Q: What does HSE06 give for PdNiRu2Si2 (space group P4/mmm, no. 123)?
A: The calculated bandgap is 0.0 eV.

Q: What does HSE06 give for Rh4PtSi2 (space group R-3m)?
A: The calculated bandgap is 0.0 eV.